First-principles data

With dielectric-dependent PBE0, we obtain for a-Nb<sub>0.9</sub>Hf<sub>0.1</sub>O<sub>2.1</sub>N<sub>0.23</sub>/Si (remark: a learned potential made the glass; this method failed its lab check) a calculated electronic band gap of the insulating layer of 4.479 eV.
Calculations on Fddd TiSi<sub>2</sub>(010) on a P2<sub>1</sub>/c Bi<sub>2</sub>O<sub>3</sub>(10-1) substrate with r2SCAN+rVV10 (remark: this method failed a lab check: work of separation) yield a work of interfacial separation of 1.39 J/m².
With r2SCAN, we obtain for a Mo electrode on a-HfO<sub>2</sub> (remark: a learned potential made the glass) a vacuum work function of the electrode cleaved from the insulator of 4.019 eV and an ideal work of separation with unrelaxed surfaces of 2.770 J/m².
With HSE06, we obtain for the P-4m2 AlInP<sub>2</sub>(001) [zincblende (100)]/I-42d ZnSnP<sub>2</sub>(100) heterointerface, lattice match 3 (remark: not checked against measurements) a VBO (AlInP<sub>2</sub> relative to ZnSnP<sub>2</sub>) of -0.30 eV and a CBO (AlInP<sub>2</sub> relative to ZnSnP<sub>2</sub>) of 0.16 eV.
With HSE06 + SOC, we obtain for an In<sub>0.6875</sub>Al<sub>0.3125</sub>P<sub>0.75</sub>Sb<sub>0.25</sub>/In<sub>0.875</sub>Al<sub>0.125</sub>As heterostructure grown on In<sub>0.75</sub>Al<sub>0.25</sub>As(001) a CBO (In<sub>0.875</sub>Al<sub>0.125</sub>As relative to In<sub>0.6875</sub>Al<sub>0.3125</sub>P<sub>0.75</sub>Sb<sub>0.25</sub>) of -0.619 eV, a VBO (In<sub>0.6875</sub>Al<sub>0.3125</sub>P<sub>0.75</sub>Sb<sub>0.25</sub> relative to In<sub>0.875</sub>Al<sub>0.125</sub>As) of -0.003 eV, a calculated energy gap of In<sub>0.6875</sub>Al<sub>0.3125</sub>P<sub>0.75</sub>Sb<sub>0.25</sub> of 1.203 eV and a calculated energy gap of In<sub>0.875</sub>Al<sub>0.125</sub>As of 0.581 eV.
With r2SCAN, we obtain for the interface between NbCo<sub>2</sub>Ga and 3C-SiC(110) an interface energy per unit area of 2.19 J/m².
With HSE06, we obtain for the I-42d AgInS<sub>2</sub>(103)/I-42d AgGaS<sub>2</sub>(103) heterointerface (remark: not checked against measurements) a VBO (AgInS<sub>2</sub> relative to AgGaS<sub>2</sub>) of 0.03 eV and a CBO (AgInS<sub>2</sub> relative to AgGaS<sub>2</sub>) of -0.79 eV.
Calculations on the 2D heterostructure ZrSeS/WS<sub>2</sub> with HSE06 with r2SCAN's spin-orbit shift yield a calculated energy gap of WS<sub>2</sub> of 2.044 eV and a calculated energy gap of ZrSeS of 1.376 eV.
Calculations on P6/mmm CoSn(10-10) on a Fm-3m BaSe(100) substrate with r2SCAN+rVV10 (remark: this method failed a lab check: work of separation) yield a work of interfacial separation of 0.78 J/m².
Calculations on Fm-3m LaS(100) on Imma Zn2SnO4(010) [spinel (110)] with r2SCAN+rVV10 yield a shortest nearest-neighbour distance across the interface of 2.39 Å and an interface dipole potential step ΔV of -2.02 eV.
With r2SCAN, we obtain for ScCo on Si(111) an interface energy per unit area of -0.23 J/m².
With r2SCAN with HSE06 band edges, we obtain for the interface between Sn and ZnO(10-10) (remark: this method failed its lab check) a φ<sub>Bn</sub> of -0.08 eV and a φ<sub>Bp</sub> of 2.58 eV.
Calculations on the R-3m Sr<sub>3</sub>P<sub>2</sub>O<sub>8</sub>(01-12)/Pnma CaTiO<sub>3</sub>(100) heterointerface with r2SCAN+rVV10 with HSE06 band edges yield a VBO (Sr<sub>3</sub>P<sub>2</sub>O<sub>8</sub> relative to CaTiO<sub>3</sub>) of 0.25 eV and a CBO (Sr<sub>3</sub>P<sub>2</sub>O<sub>8</sub> relative to CaTiO<sub>3</sub>) of 3.85 eV.
With r2SCAN+rVV10, we obtain for Pm-3m FeNi<sub>3</sub>(110) on a F-43m BeSe(110) substrate a shortest nearest-neighbour distance across the interface of 2.28 Å and an interface dipole potential step ΔV of -0.56 eV.
With r2SCAN+rVV10 with HSE06 band edges, we obtain for an Ag(100) contact to MoSe<sub>2</sub> monolayer (remark: this method failed a lab check: a barrier's change between two contacts, against spectra) a φ<sub>Bn</sub> of 0.521 eV and a φ<sub>Bp</sub> of 1.284 eV.
Calculations on P2<sub>1</sub>/c HfO<sub>2</sub>(10-1) on a R-3m MgCN<sub>2</sub>(01-12) substrate with r2SCAN+rVV10 yield a work of interfacial separation of 1.53 J/m², a shortest nearest-neighbour distance across the interface of 1.94 Å and an interface dipole potential step ΔV of 0.73 eV.